Computed values

Task: estimate the LAK on r2SCAN geometries result for an In atom (neighbours O at 2.11, 2.11, 2.14, 2.17 and 2.20 Å; nearest metal Ga at 3.07 Å; 4.45 Å from the defect) at an O vacancy (charge +1; the missing O was bonded to 1 In, 1 Ga and 1 Zn; nearest metals Zn at 1.9 Å, Ga at 2.0 Å, In at 2.6 Å, Ga at 2.6 Å and In at 2.9 Å) in InGaZnO₄ in the amorphous phase (remark: not checked against measurements; a learned potential made the glass; it may ionize in a larger cell; the isotropic part lacks core polarization; this form is never the stable one in HSE06).
Answer: isotropic ¹¹⁵In hyperfine coupling 94.0 MHz, principal ¹¹⁵In hyperfine value (smallest in size) 91.0 MHz, principal ¹¹⁵In hyperfine value (middle in size) 91.0 MHz and principal ¹¹⁵In hyperfine value (largest in size) 99.0 MHz